Computed values

crystal & symmetry & system & method & remark & result \\
\hline
monoclinic HfO$_2$ & P2$_1$/c & aluminum substitutional on hafnium next to a zirconium substitutional on hafnium, charge 0, spin 1/2, about C1 symmetry, nucleus: Hf with 7 O at 2.02 to 2.29 Å, 2.29 Å from the atom with the most spin & r2SCAN on HSE06 geometries & a lower, rearranged state exists & net spin on the atom (in its Voronoi cell) -0.011 electrons \\
diamond cubic Si & - & substitutional tungsten, charge -1, spin 1/2, about D2d symmetry, nucleus: W with 4 Si at 2.41 Å, part of the defect and with the most spin & DD-PBE0 on HSE06 geometries & - & net spin on the atom (in its Voronoi cell) 0.815 electrons \\
monoclinic ZrO$_2$ & - & chromium substitutional on zirconium, charge -1, spin 3/2, about C1 symmetry, nucleus: Zr with 7 O at 2.05 to 2.31 Å, 3.3 Å from the atom with the most spin & r2SCAN on HSE06 geometries & - & net spin on the atom (in its Voronoi cell) 0.006 electrons \\
4H-SiC & P63mc & interstitial Ir, 4H polytype, charge +2, spin 1/2, about Cs symmetry, nucleus: Si with 4 C at 1.85 to 1.94 Å, 2.68 Å from the atom with the most spin & DD-PBE0 on HSE06 geometries & this charge is never the stable one; sensitive to the k-mesh & net spin on the atom (in its Voronoi cell) 0.007 electrons \\
cubic GaP & - & silicon substitutional on gallium next to a phosphorus vacancy, charge +1, spin 1/2, about Cs symmetry, nucleus: Ga with 4 P at 2.35 to 2.39 Å, 3.91 Å from the atom with the most spin, mean of 2 alike & HSE & this charge is never the stable one & net spin on the atom (in its Voronoi cell) 0.023 electrons; net s spin on the atom (in its PAW sphere) 0.005 electrons; net p spin on the atom (in its PAW sphere) 0.016 electrons; net d spin on the atom (in its PAW sphere) 0.003 electrons \\
zircon-type ZrSiO$_4$ & - & aluminum substitutional on silicon next to an aluminum substitutional on silicon, charge -1, spin 1/2, about Cs symmetry, nucleus: Si with 4 O at 1.62 to 1.63 Å, 3.55 Å from the atom with the most spin, mean of 2 alike & DD-PBE0 on HSE06 geometries & this charge is never the stable one & net spin on the atom (in its Voronoi cell) 0.000 electrons \\
ZB GaAs & - & silicon substitutional on arsenic next to an arsenic vacancy, charge -1, spin 1/2, about C1 symmetry, nucleus: Ga with 3 As at 2.48 to 2.49 Å, with the most spin & HSE & this charge is never the stable one & net spin on the atom (in its Voronoi cell) 0.407 electrons; net s spin on the atom (in its PAW sphere) 0.135 electrons; net p spin on the atom (in its PAW sphere) 0.173 electrons; net d spin on the atom (in its PAW sphere) -0.001 electrons \\
α-Al$_2$O$_3$ & - & lanthanum substitutional on aluminum next to interstitial oxygen, charge +1, spin 1/2, about C1 symmetry, nucleus: La with 11 O at 2.12 to 3.04 Å, part of the defect, 2.56 Å from the atom with the most spin & HSE & - & net spin on the atom (in its Voronoi cell) -0.004 electrons; net p spin on the atom (in its PAW sphere) -0.001 electrons; net d spin on the atom (in its PAW sphere) -0.004 electrons \\
α-quartz SiO$_2$ & P3$_2$21 & sulfur substitutional on oxygen next to an oxygen vacancy, charge -1, spin 1/2, about C1 symmetry, nucleus: Si with 3 O at 1.66 to 1.68 Å and 1 Si at 2.37 Å, 2.37 Å from the atom with the most spin & r2SCAN on HSE06 geometries & a lower, rearranged state exists & net spin on the atom (in its Voronoi cell) 0.316 electrons \\
Si2N2O & Cmc21 & C on N's site next to C on N's site, charge 0, spin 1, about C1 symmetry, nucleus: Si with 1 O at 1.63 Å, 2 N at 1.72 to 1.73 Å and 1 C at 1.80 Å, 3.55 Å from the atom with the most spin & HSE & - & net spin on the atom (in its Voronoi cell) 0.018 electrons; net s spin on the atom (in its PAW sphere) -0.004 electrons; net p spin on the atom (in its PAW sphere) -0.005 electrons; net d spin on the atom (in its PAW sphere) 0.010 electrons \\
beta-Si$_3$N$_4$ & - & magnesium substitutional on silicon next to a silicon-on-nitrogen antisite defect, charge 0, spin 1/2, on the N site with 3 Si at a mean 1.73 Å, about Cs symmetry, nucleus: Si with 3 N at 1.87 to 1.99 Å, part of the defect, 4.6 Å from the atom with the most spin & HSE & - & net spin on the atom (in its Voronoi cell) 0.001 electrons \\
cubic Y$_2$O$_3$ & - & silicon substitutional on yttrium next to an yttrium vacancy, charge -1, spin 1/2, on the Y site with 6 O at a mean 2.28 Å and the Y site with 6 O at a mean 2.28 Å, about C1 symmetry, nucleus: Y with 6 O at 2.24 to 2.33 Å, 4.96 Å from the atom with the most spin & DD-PBE0 on HSE06 geometries & this charge is never the stable one & net spin on the atom (in its Voronoi cell) 0.001 electrons \\
diamond-cubic Ge & Fd-3m & C on Ge's site next to a vacancy of Ge, at the measured lattice, charge -2, spin 1, about Cs symmetry, nucleus: Ge with 4 Ge at 2.46 to 2.52 Å, 4.87 Å from the atom with the most spin, mean of 2 alike & DD-PBE0 on HSE06 geometries & - & net spin on the atom (in its Voronoi cell) 0.066 electrons \\
tetragonal SrTiO$_3$ & - & ruthenium substitutional on titanium, charge 0, spin 1, about C1 symmetry, nucleus: Ti with 6 O at 1.87 to 2.04 Å, 3.92 Å from the atom with the most spin & r2SCAN on HSE06 geometries & some of the distortion may be the host's own & net spin on the atom (in its Voronoi cell) 0.011 electrons \\
hafnium zirconium oxide HfZrO$_4$ & Pc & nitrogen substitutional on oxygen next to a nitrogen substitutional on oxygen, polar orthorhombic phase, Hf and Zr in alternate (001) planes, charge +1, spin 1/2, on the O site with 1 Hf and 2 Zr at a mean 2.11 Å and the O site with 1 Hf and 2 Zr at a mean 2.11 Å, about C1 symmetry, nucleus: Hf with 6 O at 2.04 to 2.25 Å and 1 N at 2.34 Å, 3.18 Å from the atom with the most spin & PBEsol on HSE06 geometries & - & net spin on the atom (in its Voronoi cell) 0.038 electrons \\
2H-AlN & - & ruthenium substitutional on aluminum, charge -2, spin 3/2, about C3v symmetry, nucleus: Ru with 4 N at 2.16 to 2.21 Å, part of the defect and with the most spin & HSE & - & net spin on the atom (in its Voronoi cell) 2.266 electrons; net s spin on the atom (in its PAW sphere) 0.011 electrons; net p spin on the atom (in its PAW sphere) 0.055 electrons; net d spin on the atom (in its PAW sphere) 1.878 electrons; net f spin on the atom (in its PAW sphere) 0.001 electrons \\